DFT results

| compound | symmetry | system | method | calculated E$_g$^dir [eV] |
|---|---|---|---|---|
| SrAsH | R3m | in the unit cell of SrPH | DFT-HSE06 | 2.321 |